First-principles data

crystal; symmetry; case; method; E_surf [J m-2]
Sc4SeS2; Cmcm, No. 63; (0 2 3) surface plane; r2SCAN+rVV10; 1.1
Cu3NbSe2S2; Cmm2; (110) surface; DFT (r2SCAN); 0.5